{"compound": "orthorhombic InZnCuTi", "space_group": "Pmmm", "method": "r2SCAN", "states at the Fermi level per eV per atom of its element (Ti 3d)": 0.97, "states at the Fermi level per eV per atom of its element (Cu 3d)": 0.11, "states at the Fermi level per eV per atom of its element (Zn 3d)": 0.008, "states at the Fermi level per eV per atom of its element (In 5s)": 0.013, "states at the Fermi level per eV per atom of its element (In 5p)": 0.27}
{"compound": "tetragonal Pt4Pd5Fe4", "space_group": "I4/m", "method": "r2SCAN", "net moment [μB per atom]": 1.3}
{"compound": "tetragonal Pd5MgSb", "space_group": "P4/mmm", "method": "r2SCAN", "permittivity at 633 nm (ε1)": -8.0, "permittivity at 633 nm (ε2)": 21}
{"compound": "RbFeSi3O8", "space_group": "P-1", "method": "r²SCAN+U", "distance to the next valence band of its spin [eV]": 0.08}
{"compound": "quaternary Heusler RuCoVSi", "method": "r2SCAN", "electrons per atom (filled shells, Si 3p)": 3.0, "band centre from the Fermi level (filled shells, Si 3p) [eV]": -4.70}
{"compound": "orthorhombic AuBa2Si3", "space_group": "Fmmm", "method": "r2SCAN", "shear modulus [GPa]": 44.3, "Young's modulus [GPa]": 108, "Poisson ratio": 0.21, "density [g/cm³]": 5.87, "hydrostatic bulk modulus [GPa]": 61.7, "universal anisotropy index": 0.29}
{"compound": "orthorhombic GaAgCa3", "space_group": "Cmcm", "method": "r2SCAN", "bulk modulus [GPa]": 32}
{"compound": "Li2PaBr6", "space_group": "P-31m", "method": "r²SCAN+rVV10 shifted to the HSE06 gap", "refractive index at long wavelengths": 1.81, "electronic permittivity": 3.29, "refractive index at 589 nm": 1.84, "birefringence at long wavelengths": 0.035, "birefringence at 589 nm": 0.038, "Abbe number": 38}
{"compound": "tetragonal Ag2RaGeS4", "space_group": "I-42m", "method": "r2SCAN", "mean Bader basin volume (Ag) [Å³]": 22.6, "mean Bader basin volume (Ra) [Å³]": 29.8, "mean Bader basin volume (Ge) [Å³]": 12.6, "mean Bader basin volume (S) [Å³]": 27.0}
{"compound": "tetragonal UEuLiF8", "space_group": "I-4", "method": "r²SCAN+U", "electrons per atom (filled shells, Eu 5d)": 0.8, "band centre from the Fermi level (filled shells, Eu 5d) [eV]": -5.20, "electrons per atom (filled shells, Eu 4f)": 6.2, "band centre from the Fermi level (filled shells, Eu 4f) [eV]": -1.16, "electrons per atom (filled shells, U 6d)": 1.2, "band centre from the Fermi level (filled shells, U 6d) [eV]": -5.66}
{"compound": "Mn2Hf3S8", "space_group": "C2/m", "method": "r2SCAN", "energy above hull [meV/atom]": 40, "cohesive energy [eV/atom]": 5.34, "density [g/cm³]": 5.37, "formation energy with spin-orbit coupling [eV/atom]": -1.552}
{"compound": "Ta4AlGeC2", "space_group": "P-6m2", "method": "r2SCAN", "elastic constant (C11) [GPa]": 310, "elastic constant (C12) [GPa]": 136, "elastic constant (C13) [GPa]": 174, "elastic constant (C33) [GPa]": 316, "elastic constant (C44) [GPa]": 172}
{"compound": "tetragonal Au3MgSc2", "space_group": "P4/mmm", "method": "r2SCAN", "plasma frequency [eV]": 5.65, "rms Fermi velocity [×10⁵ m/s]": 6.41, "resistivity times mean free path [×10⁻¹⁶ Ω m²]": 10.7, "lowest plasma frequency [eV]": 5.45, "highest plasma frequency [eV]": 5.75, "resistivity times mean free path along best axis [×10⁻¹⁶ Ω m²]": 10.3}
{"compound": "orthorhombic TaYON2", "space_group": "Pnma", "method": "r2SCAN", "electron mass (along a) [m_e]": 0.22, "electron mass (along c) [m_e]": 0.45, "electron mass (along b) [m_e]": 1.1}
{"compound": "monoclinic AgPd2Sc2", "space_group": "C2/c", "method": "r2SCAN", "wavelength (dip in reflectance) [nm]": 430, "reflectance (dip in reflectance) [%]": 39}
{"compound": "monoclinic (C6H8N4)Cl2", "space_group": "C2/m", "method": "HSE06", "calculated band gap [eV]": 3.6}
{"compound": "trigonal CdBiFrCl6", "space_group": "P312", "method": "r²SCAN+rVV10", "mean Bader basin volume (Fr) [Å³]": 44.4, "mean Bader basin volume (Bi) [Å³]": 20.4, "mean Bader basin volume (Cd) [Å³]": 15.9, "mean Bader basin volume (Cl) [Å³]": 34.3}
{"compound": "tetragonal Tl3Na2I3Br2", "space_group": "I4/mmm", "method": "r²SCAN + spin-orbit coupling", "r2SCAN gap with the coupling [eV]": 2.25}
{"compound": "struvite-type KMgAsO4·6H2O", "method": "r²SCAN+rVV10 shifted to the HSE06 gap", "onset of direct absorption at 1 per μm [eV]": 6.72, "calculated onset above band gap [eV]": 0.75, "onset of direct absorption at 10 per μm [eV]": 7.19, "direct absorption at 589 nm [per μm]": 0.00, "efficiency of an ideal solar cell 0.5 μm thick by direct absorption [%]": 0.0}
{"compound": "monoclinic Pb2Br3Cl", "space_group": "C2/m", "method": "r²SCAN+rVV10", "field gradient Vzz (Cl) [×10²¹ V/m²]": -1.02, "field gradient's asymmetry (Cl)": 0.16, "quadrupole coupling size (Cl) [MHz]": 2.02, "highest NQR line (Cl) [MHz]": 1.01}
{"compound": "cubic Cr4TaZr", "space_group": "F-43m", "method": "r2SCAN", "mean Bader basin volume (Zr) [Å³]": 13.2, "mean Bader basin volume (Ta) [Å³]": 16.8, "mean Bader basin volume (Cr) [Å³]": 13.9}
{"compound": "tetragonal AgCs3F7", "space_group": "P4/mbm", "method": "r2SCAN", "site moments (Ag) [μB]": 0.41}
{"compound": "Sr3AgPtO6", "space_group": "R-3c", "method": "HSE06", "calculated band gap [eV]": 0.3}
{"compound": "ReTe2", "space_group": "P-1", "method": "r²SCAN+rVV10 shifted to the HSE06 gap", "calculated onset above band gap [eV]": 0.41, "onset of direct absorption at 10 per μm [eV]": 1.79, "direct absorption at 589 nm [per μm]": 19, "efficiency of an ideal solar cell 0.5 μm thick by direct absorption [%]": 18.9}